DFT results

Calculations on a S–Ca defect pair (SO–CaHf) in monoclinic HfO₂ in P2₁/c (charge +2, on the O site with 3 Hf at 2.04 to 2.14 Å, atom: S with 2 O at 1.65 to 1.67 Å, 4 Hf at 2.46 to 3.24 Å and 1 Ca at 2.82 Å, part of the defect) with HSE06 ΔSCF on r2SCAN geometries (remark: such values missed their lab check, which had only other elements) yield a ΔEB(S 2p) relative to S_O (q = 0) of 5.25 eV. With ωB97M-V//ωB97X-D3(BJ), we obtain for the gas-phase ligand exchange Co(CH2CHCH2)(CO)3 + BCl3 → CoCl(CO)3 + BCl2CH2CHCH2 (remark: not checked against measurements) a ΔrH(298 K) of -24.2 kJ mol⁻¹, a ΔGr at 1 bar and 100 °C of -49.3 kJ mol⁻¹, a ΔGr at 1 bar and 200 °C of -55.1 kJ mol⁻¹, a ΔGr at 1 bar and 300 °C of -60.8 kJ mol⁻¹ and a ΔGr at 1 bar and 400 °C of -66.4 kJ mol⁻¹. Calculations on the band of the bend of OH bonded to Si (mixed with the Si-O stretch of OH bonded to Si; motion of the slab's own bonds; the 2nd highest in wavenumber of 3 such; one mode per cell) at the reacting site before the step B-O-H* + HfCl4 → B-O-HfCl3* + HCl (earlier: BCl3 binds at O-H and loses Cl as HCl, then H2O replaces the grafted group's Cl with OH, releasing HCl (twice)) on α-cristobalite SiO₂(101) with a single-silanol density of 4.9 nm⁻² (1.6 nm² supercell) with r2SCAN+rVV10 (remark: such values missed their lab check in r2SCAN+rVV10) yield a harmonic vibrational frequency of 951 cm-1. With DFT (PBEsol), we obtain for the band of the Mo-O stretch of O bonded to Ga and Mo (one mode per cell) at the reacting site after the step MoO2Cl2 → MoO2Cl* + Cl* on clean GaN(101̄0) slab (1.0 nm² supercell) (remark: not checked against measurements; the product may have lower forms) an out-of-plane IR intensity per cell of 1.4 km/mol. Calculations on Mn on Mg's site in MgZnO2 in Pmc21 (an ordered alloy) with DD-RSH-CAM (remark: this method missed its lab check on levels) yield an emission FWHM at 300 K for electron capture in charge state +1 of 0.87 eV. Calculations on a Si–Se defect pair (SiAs–SeAs) in GaAs (charge 0, atom: Se with 4 Ga at 2.54 to 2.60 Å, part of the defect) with HSE06 ΔSCF on r2SCAN geometries (remark: such values missed their lab check, which had only other elements; one k-point can split like atoms by about 0.3 eV) yield a ΔEB(Se 3d) relative to Se_As (q = +1) of -0.29 eV. With PBEsol on HSE06 geometries, we obtain for a Zr–C defect pair (ZrAl–CN) in AlN (charge +1, spin 1/2, about C3v symmetry, nucleus: Al with 3 N at 1.87 to 1.89 Å and 1 C at 1.97 Å, 1.97 Å from the atom with the most spin, mean of 3 alike) (remark: the isotropic part lacks core polarization) a ²⁷Al Fermi contact coupling A_iso of -18.3 MHz and a ²⁷Al anisotropic hyperfine constant b (A∥ = a + 2b) of 1.51 MHz. Calculations on Li/Ta co-doped zinc-blende AlN (8.33% Li and 8.33% Ta, as fractions of cation sites) (zero pressure, one Al₄₀Li₄Ta₄N₄₈ SQS) with DFT-LDA (remark: not checked against measurements) yield a unit-cell edge length a of 4.391 Å.